compound; symmetry; system; method; remark; result; experiment
SrV2PdSe8; P-3; -; GGA-PBEsol; -; B0 42 GPa; -
HfRuN; P4/nmm; -; HSE06 hybrid DFT; -; formation energy from the elements -1.11 eV/atom; -
Rh7In; Fm-3m; -; HSEsol; -; theoretical energy gap 0.00 eV; -
CdNbIr2; P4/mmm; -; vdW-DF-C09; -; formation energy from the elements -0.26 eV/atom; -
SnPbSi2O8; Cmmm; -; r2SCAN meta-GGA; without LO-TO splitting; highest phonon wavenumber at q = 0 (without LO–TO splitting) 825 cm-1; -
Cd3HgSe4; R3m; -; Stillinger-Weber (force field); -; cell volume per atom 27.8 Å³/atom; -
MgSe2; Pnnm; using the MgTe2 cell parameters; HISS+SOC; -; lowest zone-centre optic mode frequency (negative when imaginary) -37.11 cm-1; -
ScGaAl2N4; Pm; -1% biaxial strain in the (100) plane; r2SCAN meta-GGA; -; "lattice parameter along the a axis 5.124 Å; cell parameter along the b axis 3.191 Å; c-axis length 5.608 Å; ρ_calc 4.069 g/cm^3; average nearest-neighbour interatomic distance 1.907 Å; minimum distance from N to its nearest neighbors 1.841 Å"; -
CaIr2SiP; I4mm; -; GGA-PBEsol; -; B0 164 GPa; -
ringwoodite (Mg2SiO4); -; -; PBE0-1/3; -; theoretical energy gap 8.63 eV; Mg2SiO4 (forsterite, Pnma): band gap = 8.4 eV (single crystal)
KNa2As; Fm-3m; -; GGA-PBEsol; -; me* 0.07 m0; -
Cs2AuCdI; P4/nmm; at 2 GPa; GGA-PBEsol; -; lowest zone-centre optic mode frequency (negative when imaginary) 12.03 cm-1; -
Ca4TeSeF4; Cmmm; -; HSE06+BSE; -; lowest direct exciton binding energy 0.658 eV; -
Ru2CuAl; P4/mmm; -; GGA-PBEsol; -; "(ρλ)_ab 6.988 10⁻¹⁶ Ω m²; (ρλ)_c 6.875 10⁻¹⁶ Ω m²; Poisson's ratio (Voigt–Reuss–Hill average) 0.296; polycrystalline longitudinal elastic wave velocity vl 6.322 km s⁻¹; transverse wave speed cT in a polycrystalline solid 3.401 km s⁻¹; Debye temperature from elastic constants 483.9 K"; -
Zn4InGaO7; P63/mmc; +2% uniaxial strain along [1-100]; GGA-PBEsol; -; lowest zone-centre optic mode frequency (negative when imaginary) 24.87 cm-1; -
Zr4GaSi; I422; -; MACE-MPA-0 (machine-learned potential); -; formation energy from the elements -0.62 eV/atom; -